Computed values

W2HfC2 (C2/m, #12) was studied in SG4, where its atomic volume equals 12 A^3/atom.
BeTe (Cmc21, #36) was studied in GGA-PBEsol, where its atomic volume equals 22 A^3/atom.
Na2TlNbO4 (I-42m) (-2% biaxial strain in the (001) plane) was studied in r²SCAN, where its atomic volume equals 16 A^3/atom.
Within r2SCAN+D3(BJ)-ATM, Ag4LiBr5 (I4/m, #87) is found to have an atomic volume of 23 A^3/atom.